α-cristobalite SiO₂(101) slab terminated by 4.9 single Si–OH groups per nm² of surface, etch step (*NH)(*O)2SiF + HF(g) + HF(g) → (*NH)(*O)SiF2 + *OH + HF(g) (HF breaking the Si-O back bond, with a second HF as the proton's relay; NH in place of one of the site's O neighbours), 1.63 nm² supercell by r²SCAN+rVV10 → zero-point correction to the activation barrier (from the adsorbed state) 0.00 eV, zero-point correction to the transition-state energy (relative to the separated reactants) 0.16 eV, zero-point correction to the co-adsorption energy of both molecules before reaction 0.17 eV, zero-point correction to the reaction energy (from the separated reactants to the separated products) 0.09 eV
low-density amorphous structure of InGaZnO₄ at 5.53 grams per cubic centimetre, O atom (neighbours In at 2.09 Å (which has 5 O), In at 2.20 Å (5 O), In at 2.23 Å (6 O), In at 2.30 Å (6 O); 2.4 Å from the defect) at an O vacancy (charge +1; the missing O was bonded to 2 In and 2 Ga; nearest metals Ga at 1.9 Å, In at 2.1 Å, Ga at 2.5 Å, In at 2.6 Å and Ga at 3.4 Å) by r2SCAN (remark: not checked against measurements; a learned potential made the glass; this form is never the stable one in HSE06) → isotropic ¹⁷O hyperfine coupling -60.3 MHz, principal ¹⁷O hyperfine value (smallest in size) -52.0 MHz, principal ¹⁷O hyperfine value (middle in size) -52.3 MHz, principal ¹⁷O hyperfine value (largest in size) -76.5 MHz